DFT results

In$_4$Al$_2$NSbAs$_4$ (Pm, No. 6), uniaxial strain ε = +1% along [100]; DFT-HSE06; atomic volume 25 Å3/atom
LaIr (P6$_3$/mmc, No. 194); DFT-PBEsol; atomic volume 24 Å3/atom
CsKCl$_2$ (R$\bar{3}$m, No. 166); MACE-MPA-0 (machine-learned potential) (remark: doubtful: it relaxed to a cell whose proportions differ from the given one's by over 8%); atomic volume 59 Å3/atom
PdNiCuIn (P-1); SevenNet-0 (machine-learned potential); atomic volume 15 Å3/atom
Cu$_2$MnZrTe$_4$ (Fmm2, No. 42); DFT-PBEsol; atomic volume 28 Å3/atom
Sn$_2$Pb$_3$S$_2$Te$_3$ (Cm, No. 8); PET-MAD-S 1.6 (machine-learned potential); atomic volume 31 Å3/atom
LiNbO3-type ZnSnO$_3$, uniaxial strain ε = +4.5% along [1$\bar{1}$00]; rigid-ion Morse (force field); atomic volume 11 Å3/atom
LaLuZrGa$_2$ (I$\bar{4}$m2, No. 119), P = 2 GPa; DFT-PBEsol; atomic volume 23 Å3/atom
MgLa2ZrO6 (R-3); SCAN; atomic volume 13 Å3/atom
TiHfCN (I$\bar{4}$m2, No. 119); DFT-PBEsol; atomic volume 11 Å3/atom
Cs4Au2BiSb (Amm2); PBEsol+D3(BJ); atomic volume 38 Å3/atom
AgLa2Zn3Al4 (P-4m2); PET-MAD-S 1.6 (machine-learned potential); atomic volume 20 Å3/atom
WMoSiGe$_3$ (Amm2, No. 38); LAK; atomic volume 15 Å3/atom
trigonal BiZrLaO6 (P312); DFT-r2SCAN; atomic volume 15 Å3/atom
MgLa$_2$HfO$_6$ (R3, No. 146); DFT-PBEsol; atomic volume 13 Å3/atom
Ca$_4$Au$_2$AsP (P2/m, No. 10); HISS; atomic volume 28 Å3/atom